First-principles data

## InGaZnO$_4$ (amorphous, low density, 5.24 g/cm³), metal with a share of the trapped electrons at an O vacancy holding one H (charge -1; with two electrons trapped on metals)
r2SCAN ΔSCF results
remark: not checked against measurements; a learned potential made the glass; without the cell's charged background, about 0.2 eV higher per unit of positive charge; some sites may ionize in a larger cell; most sites are probably less stable than at charge +1
site-averaged Ga 2p CLS (7 Ga sites, site BE minus mean Ga BE in the defect-free film): -0.52 eV
Ga 2p binding energy minus its mean value in the defect-free film (minimum over 7 Ga sites): -0.80 eV
E$_b$(Ga 2p, highest of 7 Ga sites) − E$_b$(Ga 2p, defect-free film mean): -0.03 eV
site-averaged Zn 2p CLS (8 Zn sites, site BE minus mean Zn BE in the defect-free film): 0.06 eV
Zn 2p binding energy minus its mean value in the defect-free film (minimum over 8 Zn sites): -0.43 eV
E$_b$(Zn 2p, highest of 8 Zn sites) − E$_b$(Zn 2p, defect-free film mean): 0.62 eV